DFT results

r²SCAN+rVV10 gives hydridodimethylaluminium adsorbed on a full inhibitor layer of (dimethylamino)trimethylsilane (bound by SiMe3(NMe2) + H* → SiC3H9* + C2H7N; 2.8 per nm²) on amorphous SiO2 with 4.1 OH per nm² (1.45 nm² cell) (remark: not checked against measurements; one patch of a glass that a learned potential made; the slab has a lower form) an adsorption energy of the intact molecule, negative when bound of -0.81 eV.

HSE06-D3(BJ)//r²SCAN+rVV10 predicts that H2 adsorbed on amorphous TiO2 with 4.1 OH per nm², functionalized through O-H* + Ru(cymene)(chd) → O-Ru(cymene)(chd·H)*, chd = cyclohexadiene (1.46 nm² cell) (remark: not checked against measurements; one patch of a glass that a learned potential made) has an adsorption energy of the intact molecule, negative when bound of -0.11 eV.

r²SCAN+rVV10 predicts that MoCl5 adsorbed on a full inhibitor layer of aniline (bound by aniline → C6H6N* + ½ H2; 3.3 per nm²), less one molecule per cell, on bare Ru(10-10) (0.92 nm² cell) (remark: not checked against measurements; r2SCAN+rVV10's magnetism here may be an artefact) has an adsorption energy of the intact molecule, negative when bound of -3.48 eV.

rev-vdW-DF2//r²SCAN+rVV10 predicts that (ethylcyclopentadienyl)(pyrrolyl)ruthenium adsorbed on a full inhibitor layer of butanethiol (bound by BuSH → C4H9S* + ½ H2; 5.6 per nm²), less one molecule per cell, on TiN(100) (clean surface) (1.78 nm² cell) (remark: not checked against measurements; the reference layer relaxed to a lower form) has an adsorption energy of the intact molecule, negative when bound of -0.48 eV.